Simulation summary

At the HISS level, a V_O defect in the vicinity of the interface between HfO₂ and the In-terminated (001) surface of InP (1.2 Å into the amorphous HfO2 from interface 1, the upper cation-terminated (001) face of InP against HfO2, at a site bonded to 2 Hf + 1 In) (remark: one site in one model; a nearby site is lower; a lower state of another sort isn't counted; a lower structure may be missing; the same calculation in HSE06 missed its lab check) shows a +2/0 CTL relative to the InP VBM of 1.30 eV.

At the DFT (r2SCAN) level, an In dangling bond (backed by two P and one O) with Si in place of the In near the interface of Al2O3 on In-terminated InP(001) (depth 0.3 Å in InP from interface 2, between its lower cation-terminated (001) face and Al₂O₃) (remark: one site in one model; a metastable level in HSE06; a nearby site is lower; a lower state of another sort isn't counted; the same calculation in HSE06 missed its lab check) shows a 0/-1 CTL relative to the InP VBM of 0.95 eV.